Compound; Space group; Case; Functional; Remark; Result
Hf2SnN MAX phase; P63/mmc; -; GGA-PBEsol; -; atomic volume 16 Å3/atom
trigonal HfSSe; P3m1, No. 156; biaxially strained by -3% in the (0001) plane; PET-MAD-S 1.6+D3(BJ) (machine-learned potential); -; atomic volume 23 Å3/atom
calcite-type magnesium carbonate; -; -4.5% uniaxial strain parallel to [1-100]; r²SCAN; -; "strain energy Es 14.66 meV per atom; axial stress under uniaxial loading (tensile positive) -11.04 GPa"
monoclinic AgCdICl₂; Cm, No. 8; -; GGA-PBEsol; doubtful; "relative permittivity εr (electronic contribution, averaged over directions) 4.362; directionally averaged long-wavelength refractive index 2.089"
orthorhombic Pt₂NiGe; Fmmm, No. 69; -; HSE; -; ΔEf -0.4 eV atom⁻¹
Pt3Li2; P-3m1; -; r²SCAN; -; computed VBM–CBM gap 0.0 eV
orthorhombic Y₂HfIn₂; Immm, No. 71; -; GGA-PBEsol; -; "aggregate compressional wave velocity VP 3.998 km s⁻¹; transverse wave speed cT in a polycrystalline solid 2.202 km s⁻¹; θD from elastic constants 246.4 K"
TiTaCoAl5; P4/mmm; -; GGA-PBEsol; "not the ground state; without LO-TO splitting"; highest Γ-point phonon frequency 355 cm-1
AuAl2S3I; Cm; -; GGA-PBEsol; without LO-TO splitting; highest Γ-point phonon frequency 448 cm-1
tetragonal SrZn₂GaSi; I4mm, No. 107; -; HISS; -; DOS within ~0.2 eV of EF 0.192 states/eV per atom
InAlS2; I4/mcm; -; SG4; -; DOS within ~0.2 eV of EF 0.048 states/eV per atom
In3GaN2As2; Cm; -; PET-MAD-S 1.6+D3(BJ) (machine-learned potential); -; ΔEf -0.2 eV atom⁻¹
orthorhombic In₄NAs₃; Amm2, No. 38; -; r²SCAN; -; "lattice parameter along the a axis 4.108 Å; b-axis length 8.282 Å; unit-cell edge length c 11.68 Å; calculated density 5.837 g/cm3; mean NN distance 2.413 Å; min. As–1NN distance 2.556 Å"
Ca4YScSe6; C2/m; -; BEEF-vdW; -; ΔEf -1.9 eV atom⁻¹
VMo4; R-3m; -; r²SCAN; -; DOS within ~0.2 eV of EF 0.505 states/eV per atom
tetragonal CaTiPd₂; P4/mmm, No. 123; cell parameters taken from CaTiNi₂; MS2; doubtful; average vF 3.397 10⁵ m/s
trigonal Sn₂PtS₂Se₄; P3m1, No. 156; -; r2SCAN+rVV10; -; bulk modulus B0 38 GPa
Ca3MnCuO5; Imm2; -; r²SCAN; -; "calculated density 4.318 g/cm3; mean NN distance 2.045 Å; lattice parameter along the a axis 3.228 Å; b-axis length 3.785 Å; unit-cell edge length c 20.06 Å; mean separation ⟨d⟩ between copper and its 4 closest neighbors 1.963 Å"
trigonal SnSiC; P-3m1, No. 164; -; PET-OMat-S (machine-learned potential); -; frequency of the lowest Γ-point optical mode (negative values denote imaginary frequencies) 73.26 cm-1
Co2HfSi2; I4/mmm; +1% biaxial strain in the (110) plane; HLE17; -; DOS within ~0.2 eV of EF 0.553 states/eV per atom
Ca2AuP; Fm-3m; -; r²SCAN; -; effective mass of electrons 0.17 m0
monoclinic AlInGaBAs₄; Pm, No. 6; -; GGA-PBEsol; -; atomic volume 21 Å3/atom
Ru6GeSi2; P-6; -; rSCAN; -; computed VBM–CBM gap 0.0 eV
Sc2SnC; R-3m; -; SevenNet-0 (machine-learned potential); without LO-TO splitting; highest Γ-point phonon frequency 431 cm-1